DFT results

Q: What does r2SCAN meta-GGA give for a Ga dopant on an Al site (GaAl) (4-fold site) in PdAl<sub>4</sub>Si [No. 166] (1 out of 16)?
A: The unit-cell parameter a is 4.228 Å, the unit cell dimension c is 20.30 Å, the average bond length at the dopant site (4 nearest neighbors) is 2.584 Å and the change in average atomic volume is 0.122 %.

Q: What does PET-OMat-S (machine-learned potential) give for a neutral Zr-on-Mg antisite defect (ZrMg) in Mg<sub>4</sub>Zr<sub>5</sub> [No. 139] (supercell size: 27 atoms, chemical potential limit: Zr-rich)?
A: The formation energy E<sub>f</sub> is 0.08 eV.